Task: estimate the r²SCAN result for MgZnSSe (R3m, no. 160) (+3% biaxial strain in the (10-10) plane).
Answer: calculated lowest direct bandgap 1.905 eV